Computed values

BaMo2O2(P2O7)2 in P2_1/c, No. 14 | r2SCAN+U | average net Bader charge per Ba atom 1.75 e | average net Bader charge per Mo atom 2.68 e | average net Bader charge per P atom 3.89 e | average net Bader charge per O atom -1.42 e
YbZr2Ru3 in P4/mmm | DFT (r2SCAN) | average net Bader charge per Yb atom 1.30 e | average net Bader charge per Zr atom 1.55 e | average net Bader charge per Ru atom -1.47 e
NaLiCeF6 in P-31c, No. 163 | DFT (r2SCAN) | average net Bader charge per Na atom 0.91 e | average net Bader charge per Li atom 0.92 e | average net Bader charge per Ce atom 2.63 e | average net Bader charge per F atom -0.74 e
Sr3Pd2Sn9 in Immm, No. 71 | DFT (r2SCAN) | average net Bader charge per Sr atom 1.35 e | average net Bader charge per Pd atom -0.72 e | average net Bader charge per Sn atom -0.29 e
LaTiRh2Al in I-4m2, No. 119 | DFT (r2SCAN) | average net Bader charge per La atom 1.47 e | average net Bader charge per Ti atom 1.31 e | average net Bader charge per Rh atom -2.18 e | average net Bader charge per Al atom 1.58 e
CsCuBrCl in Cmcm | r2SCAN+rVV10 | average net Bader charge per Cs atom 0.84 e | average net Bader charge per Cu atom 0.57 e | average net Bader charge per Br atom -0.66 e | average net Bader charge per Cl atom -0.74 e
Sc4Co3Au in P4/mmm, No. 123 | DFT (r2SCAN) | average net Bader charge per Sc atom 1.50 e | average net Bader charge per Co atom -1.33 e | average net Bader charge per Au atom -1.98 e
Ba5Re3O15Br in P6_3cm, No. 185 | DFT (r2SCAN) | average net Bader charge per Ba atom 1.67 e | average net Bader charge per Re atom 2.97 e | average net Bader charge per O atom -1.10 e | average net Bader charge per Br atom -0.79 e
C15H13BrCl2N2O3 in P-1, No. 2 | r2SCAN+rVV10 | average net Bader charge per C atom 0.33 e | average net Bader charge per H atom 0.15 e | average net Bader charge per O atom -1.24 e | average net Bader charge per N atom -1.34 e | average net Bader charge per Br atom -0.06 e | average net Bader charge per Cl atom -0.21 e
MgAlB14 in Imma | DFT (r2SCAN) | average net Bader charge per Mg atom 1.69 e | average net Bader charge per Al atom 2.40 e | average net Bader charge per B atom -0.29 e
Sr2NiP in R3m, No. 160 | r2SCAN+rVV10 | average net Bader charge per Sr atom 0.87 e | average net Bader charge per Ni atom -0.41 e | average net Bader charge per P atom -1.34 e
Ti6Ta2Mo in P-3, No. 147 | DFT (r2SCAN) | average net Bader charge per Ti atom 0.83 e | average net Bader charge per Ta atom -1.64 e | average net Bader charge per Mo atom -1.69 e